First-principles data

* AlSb (F-43m), Sn on Sb's site: DFT-HSE06 (remark: this charge state isn't settled) shortest Sn–Al separation, defect charge +1 2.62 angstrom, tin displacement from the lattice site in the +1 charge state 0.08 angstrom